{"formula": "Cs4CuKO2Se", "sg": "P4/mmm", "case": "I_{Se}, 1 in every 4 substituted", "xc": "DFT (PBEsol)", "ΔE_sub [eV]": 0.13}
{"formula": "wurtzite-stannite CdCu2Se4Si", "case": "Sn_{Si}, 1 in every 4 substituted", "xc": "hybrid DFT (HSE06)", "remark": "doubtful: it includes the strain energy of another functional's geometry", "ΔE_sub [eV]": 0.42}
{"formula": "Bi2Ti(1 0 0)", "sg": "Fddd", "case": "film 5.7 angstroms in thickness", "xc": "DFT (PBEsol)", "surface energy γ [J m-2]": 0.70}
{"formula": "MoV4(0001)", "sg": "R-3m", "case": "film 8.7 angstroms in thickness", "xc": "DFT-LDA", "work function φ [eV]": 4.02}
{"formula": "MoNb3Ru2", "sg": "Cmmm", "xc": "r2SCAN-L", "density of states within about 0.2 eV of the Fermi energy [states/eV per atom]": 0.754}
{"formula": "Hg5Se2Te3", "sg": "I-4m2", "case": "(100) surface, 9.0 Å film", "xc": "DFT (r2SCAN)", "computed smallest valence-to-conduction band gap at the same k-point [eV]": 0.784}
{"formula": "Nb2MoWS6Se2", "sg": "P1", "xc": "r2SCAN+D3(BJ)", "volume per atom [Å³ per atom]": 19.2}
{"formula": "CuIn2Se3Cl", "sg": "Cm", "xc": "DFT (r2SCAN)", "volume per atom [Å³ per atom]": 27.6}
{"formula": "Cu3FeZr4", "sg": "P4/mmm", "case": "neutral Vac_{Fe}, pure-element reservoirs, 32-atom supercell", "xc": "DFT (r2SCAN)", "formation energy [eV]": 0.96}
{"formula": "Pd3W", "case": "film, in (100) orientation,, t_film ≈ 9 Å, surface ∥ parent {0001}_hex, Ni replacing the outermost Pd", "xc": "DFT (r2SCAN)", "computed E_gap [eV]": 0.00}
{"formula": "AgAsS(0 0 1)", "sg": "Pnma", "case": "film 14.8 angstroms in thickness", "xc": "HLE17", "work function φ [eV]": 5.87}
{"formula": "A15 Nb3Pt", "sg": "Pm-3n", "case": "W substituting for Pt, 1 in 8", "xc": "HSE12s", "density of states within about 0.4 eV of the Fermi energy [states/eV per atom]": 0.774}